r2SCAN+U gives the platinum titanium fluoride PtTiF4 in P-1, #2 (remark: the magnetic order is undecided) a largest atomic magnetic moment of 0.20 μB, a saturation magnetisation μ_0M_s of 0.01 T, an absolute DOS spin polarization at E_F of 36 % and a magnetic energy difference ΔE = E_other − E_FM (lowest-energy other order) of 0.0 meV per magnetic atom.
r2SCAN+rVV10 gives the magnesium iron selenide Mg2Fe2Se5 in Pca21, #29 a largest atomic magnetic moment of 3.10 μB, a saturation magnetisation μ_0M_s of 0.00 T and a magnetic energy difference ΔE = E_other − E_FM (lowest-energy other order) of -181 meV per magnetic atom.
r2SCAN gives the tantalum molybdenum chromium carbide TaMoCrC in P4mm, #99 a ρ of 10.89 g/cc, a formation energy with respect to competing phases of 45 meV per atom, a cohesive energy of 6.48 eV atom⁻¹ and an electronic density of states at the Fermi level N(E_F) of 0.32 per eV per atom.
r2SCAN+U predicts that Li6Ni3Fe5CrO15 in P-1, #2 has a formation energy with respect to competing phases of 18 meV per atom.
r2SCAN predicts that the (001) surface of scheelite-type LuVO4 in I41/a has a valence band maximum below the vacuum level of 7.74 eV.
r2SCAN predicts that the strontium scandium oxide SrSc2O4 in P21/m, #11 has a calculated band gap of 4.48 eV.
HSE06 gives P12O25 in Pmn21 a calculated band gap of 6.35 eV.
r2SCAN gives Cu11O5 in P-1 an average volume per atom of 11.4 Å^3/atom.
r2SCAN+rVV10 gives Ag2ZnGeTe4 in I-42m an average volume per atom of 30.1 Å^3/atom.
r2SCAN predicts that Mg6CoFe17O31N in P1, #1 has a ρ of 4.64 g/cc, a formation energy with respect to competing phases of 63 meV per atom and a cohesive energy of 5.19 eV atom⁻¹.
PBEsol+DMFT at 600 K with a fixed double counting, paramagnetic gives the hafnium niobium carbide Hf4NbC5 in R-3m, #166 a gap in the paramagnetic DMFT spectral function of 0.0 eV, a DMFT mass enhancement of 1.03, a DMFT Sommerfeld coefficient per mole of formula units of 6.1 mJ/(mol K²), a maximum instantaneous local moment along a single axis (DMFT) of 1.65 μB and a largest dynamically screened local magnetic moment along a single axis in the paramagnetic phase (DMFT) of 0.06 μB.
r2SCAN gives CrVN in P4/nmm a largest atomic magnetic moment of 1.59 μB, a saturation magnetisation μ_0M_s of 0.00 T, an absolute DOS spin polarization at E_F of 0.00 % and a magnetic energy difference ΔE = E_other − E_FM (lowest-energy other order) of -64 meV per magnetic atom.